Simulation summary

transition-state theory on rev-vdW-DF2//r²SCAN+rVV10 (no better than guessing on published processes) predicts that the initial uptake of tricarbonyl(trimethylenemethane)ruthenium after the inhibitor benzenethiol (100 Pa; a layer with a one-molecule gap in each cell wherever it stays) on bare Ru(0001) versus methylated amorphous SiO2 (a model of SiOCH), with 2.8 Si-CH3 and 1.4 OH per nm² (precursor at 10 Pa) (remark: this method missed its lab check on sticking probabilities; first steps on ideal surfaces, not a film's selectivity; one patch of a glass that a learned potential made; the limits are for a further step that takes 1 s or no time; the slab may have a lower form; this approach missed its lab check on selectivity; uptake on Ru(0001) may be too high; uptake on SiOCH may be too low) has a lower limit of log10 of the uptake rate on Ru(0001) over that on SiOCH (250 °C) of 9.9, a lower limit of log10 of the uptake rate on Ru(0001) over that on SiOCH (350 °C) of 9.0, a upper limit of log10 of the uptake rate on Ru(0001) over that on SiOCH (250 °C) of 12.3 and a upper limit of log10 of the uptake rate on Ru(0001) over that on SiOCH (350 °C) of 13.1.